Calculated properties

Calculations on the neutral B vacancy (VB) in AlBNP (P3m1, no. 156) (36-atom cell) with PBE+D3(BJ) (remark: doubtful) yield a total magnetic moment per cell of 0.295 μ_B and a largest atomic spin magnetic moment of 0.014 μ_B.